Pb2ZrNbO6 (P4mm) (+2.4% biaxial strain in the (001) plane) was studied in r2SCAN meta-GGA, where its (001) out-of-plane strain equals -2.164 %.
Within GFN1-xTB (tight binding), CGe3Si3Sn (Cm) is found to have a VRH shear modulus G of 40.68 GPa, an E_Hill of 106.8 GPa, a Voigt-Reuss-Hill Poisson ratio ν_VRH of 0.312, a Vickers hardness (empirical model) of 6.143 GPa, a polycrystalline longitudinal sound velocity of 5.775 km/s and an isotropic aggregate VS of 3.019 km/s.